First-principles data

compound, symmetry, method, formation enthalpy [eV/atom]
Ni3Rh2, I4/mmm, r2SCAN meta-GGA, 0.03